First-principles data

At the LDA level, Co₄Al₅Si₃ (P4̄3m, #215) shows an electronic DOS in a window of about ±0.4 eV centered on the Fermi energy of 0.616 states/eV per atom and a CoSi₂–CoAl₂ mixing energy (Fm3̄m endmembers as reference) of -22.61 meV per atom.

At the LDA level, V3Pd6Zn2Cd (Cmmm) shows a calculated electronic band gap of 0.00 eV.